{"compound": "H2NiC2N4", "space_group": "Pnnm", "system": "Bi-on-Ni substitution, 1/4 substitution", "method": "TPSS", "cell spin magnetic moment [μB]": 5, "maximum site-projected spin moment [μB]": 1.456}
{"compound": "InGaAl4As6", "space_group": "Cm", "system": "neutral As vacancy (site 2 of 6), 36-atom cell", "method": "HSE06", "remark": "doubtful", "cell spin magnetic moment [μB]": 0.250, "maximum site-projected spin moment [μB]": 0.035}
{"compound": "TiSiC2", "space_group": "P-4m2", "system": "P-on-C substitution, 12.5% P-doped", "method": "AM05", "remark": "doubtful", "cell spin magnetic moment [μB]": 0.003, "maximum site-projected spin moment [μB]": 0.001}
{"compound": "Ga2BP3", "space_group": "P3m1", "system": "neutral B vacancy (site 2 of 2), 48-atom cell", "method": "DD-r2SCANH", "remark": "doubtful", "cell spin magnetic moment [μB]": 1}
{"compound": "LiOsCl6", "space_group": "C2/m", "system": "neutral Li antisite on the Os site, periodic cell with 32 atoms", "method": "LDA", "cell spin magnetic moment [μB]": 0.948, "maximum site-projected spin moment [μB]": 1.447}
{"compound": "Ta2VO6", "space_group": "P42/mnm", "system": "Se-on-O substitution (site 2 of 2), 1/24 substitution", "method": "r²SCAN", "remark": "not the ground state", "cell spin magnetic moment [μB]": 12, "maximum site-projected spin moment [μB]": 2.288}
{"compound": "TlAlF4", "space_group": "C2/c", "system": "neutral F vacancy (2-fold site), periodic cell with 24 atoms", "method": "LDA", "cell spin magnetic moment [μB]": 0.930, "maximum site-projected spin moment [μB]": 0.390}
{"compound": "KCa2O6I", "space_group": "R3", "system": "neutral Ca-on-I antisite, 40-atom cell", "method": "PBEsol+SOC", "cell spin magnetic moment [μB]": 4.999, "maximum site-projected spin moment [μB]": 0.885, "maximum absolute site-resolved orbital moment m_orb [μB]": 0.002}
{"compound": "Hf2GeSiO8", "space_group": "C2", "system": "In-on-Hf substitution (site 1 of 2), 1/4 substitution", "method": "r²SCAN", "cell spin magnetic moment [μB]": 0.999, "maximum site-projected spin moment [μB]": 0.092}
{"compound": "stannite-type Cu2CdSnTe4", "system": "Ni-on-Cu substitution, 1/8 substitution", "method": "PBEsol", "remark": "doubtful", "cell spin magnetic moment [μB]": 0.241, "maximum site-projected spin moment [μB]": 0.126}
{"compound": "AuInCr4S8", "space_group": "F-43m", "system": "neutral Au-on-Cr antisite, 28-atom cell", "method": "CAM-B3LYP", "remark": "doubtful: the moment doesn't fit the electron count, so bands are partly filled on this k-mesh", "cell spin magnetic moment [μB]": 19.5, "maximum site-projected spin moment [μB]": 3.032}
{"compound": "chalcopyrite ZnSnAs2", "space_group": "I-42d", "system": "Mo substituting for Sn, 1 in 8", "method": "LDA", "cell spin magnetic moment [μB]": 1.925, "maximum site-projected spin moment [μB]": 1.298}
{"compound": "Fe2CoPd9", "space_group": "P4/mmm", "system": "Zn substituting for Co, 1 in 4", "method": "r2SCAN+rVV10", "cell spin magnetic moment [μB]": 44.52, "maximum site-projected spin moment [μB]": 3.546}
{"compound": "defect chalcopyrite CdAl2S4", "system": "neutral Al vacancy (site 1 of 2), periodic cell with 35 atoms", "method": "PBEsol", "cell spin magnetic moment [μB]": 0.999, "maximum site-projected spin moment [μB]": 0.123}
{"compound": "powellite (CaMoO4)", "system": "Ir-on-Ca substitution, 1/8 substitution", "method": "TASK", "cell spin magnetic moment [μB]": 3.017, "maximum site-projected spin moment [μB]": 2.569}
{"compound": "CsB3H8", "space_group": "Cmcm", "system": "neutral H interstitial, 72-atom cell", "method": "MS0", "cell spin magnetic moment [μB]": 1, "maximum site-projected spin moment [μB]": 0.129}
{"compound": "TlMnAsI6", "space_group": "P312", "system": "neutral As antisite on the I site, periodic cell with 27 atoms", "method": "vdW-DF2", "cell spin magnetic moment [μB]": 13, "maximum site-projected spin moment [μB]": 4.230}
{"compound": "WAlO4", "space_group": "C2/m", "system": "Co-on-Al substitution, 25% Co-doped", "method": "vdW-DF2", "remark": "doubtful", "cell spin magnetic moment [μB]": 0.001}
{"compound": "Cs6AlSb3", "space_group": "P21/m", "system": "Sn-on-Sb substitution (8-fold site), 1/12 substitution", "method": "r2SCAN+D3(BJ)", "cell spin magnetic moment [μB]": 1, "maximum site-projected spin moment [μB]": 0.229}
{"compound": "orthorhombic perovskite KNbO3", "system": "Sn-on-Nb substitution, 1/8 substitution", "method": "PBEsol", "remark": "doubtful", "cell spin magnetic moment [μB]": 0.339, "maximum site-projected spin moment [μB]": 0.024}
{"compound": "KH3Cu2P2O8F2", "space_group": "C2/m", "system": "neutral O vacancy (site 1 of 3), 36-atom cell", "method": "PBEsol", "cell spin magnetic moment [μB]": 2, "maximum site-projected spin moment [μB]": 0.657}
{"compound": "Ba3SrNb2O9", "space_group": "P-3m1", "system": "Si-on-O substitution (6-fold site), 1/18 substitution", "method": "mTASK", "remark": "doubtful: the moment doesn't fit the electron count, so bands are partly filled on this k-mesh", "cell spin magnetic moment [μB]": 1.774, "maximum site-projected spin moment [μB]": 0.481}
{"compound": "CaCu2SiS4", "space_group": "I-42m", "system": "Co-on-Cu substitution, 1/8 substitution", "method": "LDA", "cell spin magnetic moment [μB]": 2, "maximum site-projected spin moment [μB]": 1.627}
{"compound": "MnV2ZrO6", "space_group": "R3", "system": "neutral Zr antisite on the Mn site, periodic cell with 40 atoms", "method": "PBEsol", "cell spin magnetic moment [μB]": 3, "maximum site-projected spin moment [μB]": 3.934}
{"compound": "CuRhF6", "space_group": "R-3", "system": "neutral interstitial H, periodic cell with 32 atoms", "method": "PBEsol+SOC", "cell spin magnetic moment [μB]": 6.937, "maximum site-projected spin moment [μB]": 0.779, "maximum absolute site-resolved orbital moment m_orb [μB]": 0.081}
{"compound": "cubic Y2O3", "space_group": "Ia-3", "system": "Ta substituting for Y (site 1 of 2), 1 in 16", "method": "rev-vdW-DF2", "remark": "doubtful", "cell spin magnetic moment [μB]": 1.919}
{"compound": "Ba3UAgS6", "space_group": "R-3c", "system": "Zn substituting for Ag, 1 in 4", "method": "r²SCAN", "cell spin magnetic moment [μB]": 5, "maximum site-projected spin moment [μB]": 1.435}
{"compound": "Hf4SnS7Se3", "space_group": "P3m1", "system": "neutral Se vacancy (site 2 of 3), 45-atom cell", "method": "r2SCAN+D3(BJ)", "remark": "doubtful: the moment doesn't fit the electron count, so bands are partly filled on this k-mesh", "cell spin magnetic moment [μB]": 1.684, "maximum site-projected spin moment [μB]": 0.253}
{"compound": "BPSe4", "space_group": "I-4", "system": "neutral P interstitial, periodic cell with 30 atoms", "method": "WC", "remark": "doubtful", "cell spin magnetic moment [μB]": 0.328, "maximum site-projected spin moment [μB]": 0.038}
{"compound": "La3InO6", "space_group": "Cmc21", "system": "Fe-on-In substitution, 1/4 substitution", "method": "r2SCAN+rVV10", "cell spin magnetic moment [μB]": 5, "maximum site-projected spin moment [μB]": 3.769}
{"compound": "CaAl2O4", "space_group": "P21/m", "system": "Fe-on-Al substitution (site 1 of 2), 1/8 substitution", "method": "AM05", "cell spin magnetic moment [μB]": 5, "maximum site-projected spin moment [μB]": 3.961}
{"compound": "YSc4In3N8", "space_group": "P2/m", "system": "neutral In vacancy (site 2 of 2), 32-atom cell", "method": "LDA", "remark": "doubtful: the moment doesn't fit the electron count, so bands are partly filled on this k-mesh", "cell spin magnetic moment [μB]": 0.861, "maximum site-projected spin moment [μB]": 0.158}